Simulation summary

According to DFT (PBEsol), ordered BaTe$_{0.25}$Se$_{0.75}$ (Pm$\bar{3}$m) has an electron band mass of 0.37 mₑ. At the DFT (PBEsol) level, glaserite-type K$_3$NaSe$_2$O$_8$ shows an electron band mass of 0.55 mₑ. At the DFT (PBEsol) level, SnGeSi$_2$O$_8$ (Pm) shows an electron band mass of 0.33 mₑ. According to mBJ, Sc2InGaN4 (Pmm2) has an electron band mass of 0.87 mₑ. At the DFT (PBE) level, CaMgO$_4$ (P2$_1$/c) (remark: doubtful) shows an electron band mass of 1.86 mₑ. At the rev-vdW-DF2 level, a two-dimensional crystal of γ-InSe (1L nanosheet) shows an electron band mass of 0.18 mₑ. According to optB86b-vdW, In2SeS (Pmn21) has an electron band mass of 0.23 mₑ. According to r2SCAN meta-GGA, Cd$_2$ZnTe$_3$ (Pm) has an electron band mass of 0.10 mₑ. At the rVV10 level, a sheet of 2H-MoTe2 (P63/mmc) (1 layer) shows an electron band mass of 0.58 mₑ. At the DFT (PBE) level, CaMgRb2F6 (Fm-3m) shows an electron band mass of 0.49 mₑ. According to DFT (PBEsol), HfZr$_3$Si$_2$N$_8$ (Pm) has an electron band mass of 0.51 mₑ. At the LDA (VWN) level, a two-dimensional crystal of 2H β-GaSe (3-layer slab) shows an electron band mass of 0.12 mₑ. At the PBE+D3 level, a sheet of AuBr (P42/ncm) (3 layers) shows an electron band mass of 0.81 mₑ. According to DFT (PBEsol), CdSnO$_3$ (C2/m) has an electron band mass of 0.20 mₑ. According to r²SCAN+rVV10, a two-dimensional crystal of In$_5$GaTe$_2$Se$_4$ (Cm) (1L nanosheet) has an electron band mass of 0.19 mₑ. According to PBE+D3(BJ), Li$_2$AgSb (Cmcm) (remark: doubtful: the gap is so narrow that the bands may be inverted) has an electron band mass of 0.20 mₑ. According to r2SCAN meta-GGA, LaScTa2O8 (I-4) has an electron band mass of 3.08 mₑ. At the r2SCAN meta-GGA level, Y3LuAl2O9 (P31m) shows an electron band mass of 0.43 mₑ. According to r2SCAN meta-GGA, AlInB2N4 (Cm) has an electron band mass of 0.32 mₑ. At the DFT (PBEsol) level, HfZrGe$_2$Si$_2$N$_8$ (Pm) shows an electron band mass of 0.39 mₑ. According to PBE+D3(BJ), ordered Hf$_{0.75}$Zr$_{0.25}$S$_2$ (P$\bar{3}$m1) has an electron band mass of 0.56 mₑ. According to DFT (PBEsol), Sr3CaPb2Ti2O12 (P-4) has an electron band mass of 0.40 mₑ. At the DFT-LDA level, a two-dimensional crystal of BiTeI (P3m1) (2-layer slab) shows an electron band mass of 0.27 mₑ. At the DFT (PBEsol) level, Cs$_2$Li$_2$BrCl$_3$ (P$\bar{4}$m2) shows an electron band mass of 0.39 mₑ.